Within transition-state theory on rev-vdW-DF2//r²SCAN+rVV10, the reaction O-SiH3* + H2O2 → O-SiH2(OH)* + H2O (oxidant's insertion; following O-H* + SiH3(NiPr2) → O-SiH3* + HNiPr2; the grafted Si is bonded to one O of the surface) on α-cristobalite SiO2(101) with single silanols (one OH per surface Si) at 4.9 per nm² (slab model with a 1.63 nm² lateral cell) (remark: not checked against measurements) is found to have a common logarithm of the rate constant in s⁻¹ for the adsorbed reactant to cross the barrier at 100 °C of 5.2 and a common logarithm of the rate constant in s⁻¹ for the adsorbed reactant to cross the barrier at 200 °C of 6.5.